Simulation summary

Eu3Rh3Sb4 (I-43d) | PBE+U | lattice constant a 10.01 Å
Au3 O12 Sr1 V4 (No. 2) | PBE+U | lattice constant a 6.658 Å | lattice constant b 6.659 Å | lattice constant c 6.660 Å
Au1 Cu1 Te1 (No. 63) | DFT (PBEsol) | lattice constant a 4.346 Å | density 9.979 g/cm³ | mean distance to the nearest neighbour 2.574 Å
In2PSb (R3m), +1.2% uniaxial strain along [1-100] | DFT (PBE) | lattice constant a 4.485 Å | lattice constant c 21.86 Å | density 5.043 g/cm³ | mean distance to the nearest neighbour 2.661 Å | shortest distance from Sb to its first shell of neighbours 2.799 Å | longest distance from Sb to its first shell of neighbours 2.866 Å
Al4 Cu2 Ni3 Pt1 (No. 156) | DFT (PBEsol) | lattice constant a 4.000 Å | lattice constant c 9.805 Å | density 7.410 g/cm³ | mean distance to the nearest neighbour 2.386 Å
Er4 Mn3 Sn8 (No. 25) | DFT (PBE) | lattice constant a 4.349 Å | lattice constant b 4.352 Å | lattice constant c 19.18 Å
Al7 Pt4 Ti2 V2 (No. 139) | DFT (PBE) | lattice constant a 13.45 Å | lattice constant c 5.313 Å
Ga1 In1 O6 Zn3 (No. 160), at 6 GPa | DFT (PBEsol) | lattice constant a 3.256 Å | lattice constant c 40.99 Å | density 6.311 g/cm³ | mean distance to the nearest neighbour 1.952 Å | shortest distance from In to its first shell of neighbours 2.165 Å | longest distance from In to its first shell of neighbours 2.170 Å